- wurtzite AlN (P63mc), Be on Al's site next to Hf on Al's site, charge -1, spin 1/2, about C1 symmetry, nucleus: Al with 4 N at 1.87 to 1.90 Å, 5.36 Å from the atom with the most spin: PBEsol on HSE06 geometries (remark: the isotropic part lacks core polarization) isotropic hyperfine parameter a for ²⁷Al 24.8 MHz, ²⁷Al anisotropic hyperfine constant b (A∥ = a + 2b) 0.74 MHz